Computed values

Crystal, System, Functional, Remark, Result
polar orthorhombic (Pca21) HfO2 with Lu on 6.25% of the cation sites and compensating vacancies on 1.56% of the O sites, "(111) film at 0% biaxial strain, one quasi-random Hf30Lu2O63 cell", r2SCAN meta-GGA, not checked against measurements, a lattice parameter 5.250 Å; unit-cell edge b 5.041 Å; lattice parameter c 5.090 Å
Ga-Zn-O in the amorphous phase (Ga:Zn at. ratio 1:2), "O atom (bonded to 4 Zn at 1.95 to 2.01 Å), defect-free, quenched sample 6", r2SCAN with semicore states, such values missed their lab check; a learned potential made the glass, C_Q(¹⁷O) 2.84 MHz
rhombohedral LaAlO₃, "H–vacancy complex (Hᵢ–V_O), charge +1, atom: Al with 5 O at 1.83 to 1.88 Å, 2.0 Å from the defect", PBEsol ΔSCF on r2SCAN geometries, "such values missed their lab check, which had only other elements; the H fills the vacancy", binding-energy shift of the Al 2p photoemission peak from its position in the defect-free material 0.16 eV
amorphous In-Ga oxide (In:Ga = 2:1), "O atom (bonded to 3 In; 2.69 Å from the defect) at an O vacancy holding one H (charge -1; as H on metal; the missing O was bonded to 2 In and 2 Ga; nearest metals In at 1.9 Å, Ga at 2.1 Å, In at 2.2 Å, Ga at 2.3 Å and Ga at 3.4 Å)", HSE06 on r2SCAN geometries, "such values missed their lab check; a learned potential made the glass; it may ionize in a larger cell; metals trap two of the electrons, and in HSE06 such forms are almost never as stable as charge +1; includes a lasting rearrangement of the glass", C_Q(¹⁷O) 5.60 MHz
GaN(0001) carrying 3 Cl per 4 outermost Ga, "one impact of a neutral 35 eV Ar atom, incident along the normal, aimed at a point 0.1 Å from the highest atom, which is Cl, on a line that passes 0.13 Å from Cl 2.1 Å above the top and 0.40 Å from Ga at the top, slab at 0 K, at the moment of the greatest force on the projectile", r2SCAN molecular dynamics, "one trajectory, not a mean", force experienced by the projectile 49.7 eV/Å; projectile–nearest Cl distance 1.48 Å; signed depth of the projectile from the uppermost host atom (positive downward) -3.34 Å; projectile kinetic energy Ek 9.59 eV
HfO₂, "O knock-on, monoclinic baddeleyite structure, axes a < b < c, β = 99°, bonded to 3 Hf, 192-atom cell at 0 K, kicked along [0.56 1 0.7], 55° from pointing at a bonded neighbour, on a line that passes 0.8 Å from the O atom 2.7 Å ahead, one trajectory after a recoil of 35.7 eV", r2SCAN meta-GGA, not checked against measurements, trajectory maximum of E_pot − E_pot(perfect crystal) 24.87 eV
the reaction SiCl2F* → SiCl2* + F* on Si-terminated ZrSi2(021) (axes c < a < b), -, RPBE//rev-vdW-DF2, not checked against measurements, reaction energy at infinite separation of the adsorbed species -0.11 eV
O_N at the Σ5 (210)[001] symmetrical tilt grain boundary in B1 TiN, one solute atom per 0.80 nm², r2SCAN meta-GGA, not checked against measurements, "minimum segregation energy over all sites, relative to a substitutional site in bulk TiN (negative if bound) -0.30 eV"
bare Ge(100) p(2×2) surface with tilted dimers, "C atom (bonded to 3 H and N; one of 3 alike) of intact adsorbed NMe3, coverage 0.78 per nm²", r2SCAN+rVV10, -, d(C–H) 1.09 Å; d(C–N) 1.48 Å; z coordinate relative to the highest non-hydrogen atom of the slab without adsorbate 2.2 Å
beta-SiC, "substitutional I impurity at the C site (IC), charge +1, no free-carrier scattering, 1e20 defects/cm³", r2SCAN + T-matrix and Boltzmann transport, this method missed its lab check on dopants that give free carriers; the defect's scattering is probably a little low; may not be converged in the phonon mesh, κph at T = 200 K 222 W/mK; κph at T = 400 K 151 W/mK; κph at T = 600 K 115 W/mK
F-covered Si(111), "reaction H(g) + F* → HF(g) (abstraction by a radical) at a surface Si atom, 1.15 nm² cell", HSE06-D3(BJ)//r2SCAN+rVV10 with a ωB97M-V cluster correction, r2SCAN+rVV10 missed its lab check on barriers, "activation barrier from the adsorbed state 1.10 eV; ΔETS with reactants at infinite separation as reference 1.12 eV; barrier for the back reaction of the adsorbed products 1.58 eV; max(Ej − Ei) over all states i and later states j of the reaction path, including the desorbed state 1.12 eV"
the reaction HCOOH* → COOH* + H* on Mo(110) precovered with 2.3 (Cp) per nm², 1.75 nm² cell, harmonic transition-state theory on optB88-vdW//rev-vdW-DF2, "the same calculation in rev-vdW-DF2 missed its lab check on clean surfaces' barriers; the barrier may be too high, as the path starts above the reactants' lowest state", log10(kf/s⁻¹) at 200 °C 10.1